Simulation summary

4H-SiC (space group P63mc), Be on Si's site next to Mg on Si's site, 4H polytype, charge -2, on the Si site with 4 C at 1.88 to 1.89 Å, atom: Mg with 4 C at 2.07 to 2.18 Å, part of the defect / r²SCAN ΔSCF (remark: such values missed their lab check, which had only other elements; the ground state's spin is unsure; the frozen core may make Mg's shifts 10 to 20% too large) / initial-state term of ΔE_B(Mg 2p) (reference: Mg on the Si site, defect charge -2) 0.75 eV